First-principles data

VSn<sub>2</sub>Se<sub>6</sub> (C2/m)
functional: N12-SX
calculated VBM–CBM gap: 0.00 eV